r2SCAN meta-GGA run on BaSr₂Ti₃O₉ (P3̄m1, trigonal), ε_[112̄0] = +2.4%, uniaxial (remark: doubtful: the result may have an error that comes from the set-up or the analysis) finished: harmonic average of the effective mass of holes over crystal directions = 1.228 m_e
PET-MAD-S 1.6 (machine-learned potential) run on Y₂TaNbPb₂ (P4̄m2, tetragonal) finished: ΔHf = -0.30 eV/atom
r2SCAN meta-GGA run on Fr₃CuAg₂Bi₂ (C2/m, monoclinic) finished: electron effective mass = 0.19 m_e
WC run on Li₃NbO₄ (P2/c, monoclinic) (remark: doubtful: it includes the strain energy of another functional's geometry) finished: ΔHf = -2.53 eV/atom